trigonal Ba<sub>2</sub>ZnO<sub>3</sub> (P-3m1) / GGA-PBEsol (remark: doubtful: the cell is unstable against strain in DFT) / c<sub>11</sub>: 48.45 GPa / c<sub>12</sub>: 151.9 GPa / c<sub>13</sub>: 69.50 GPa / c<sub>33</sub>: 162.8 GPa / c<sub>44</sub>: 32.12 GPa
tetragonal TaTi<sub>6</sub> (I4/mmm) / PET-MAD-S 1.6 (machine-learned potential) / c<sub>11</sub>: 82.67 GPa / c<sub>12</sub>: 137.3 GPa / c<sub>13</sub>: 83.28 GPa / c<sub>33</sub>: 139.5 GPa / c<sub>44</sub>: 36.05 GPa